Computed values

MgZnO2 in Pmc21, Ir on Mg's site, an ordered alloy by DFT (r2SCAN) (remark: the spin is unsure) => on-site magnetic moment of Ir in the 0 charge state, integrated over the PAW sphere 2.04 μB